DFT results

crystal  symmetry  functional  λ_dip (reflectance) [nm]  reflectivity at the bottom of the spectral dip [%]
Y6GeC2S3  C2/m  r2SCAN  430  26
trigonal Rb9Au3O2  P-3m1, trigonal  r2SCAN  610  5